First-principles data

rhombohedral K2Sn2O3 [R-3m] | HSE06 | calculated band-gap energy: 1.64 eV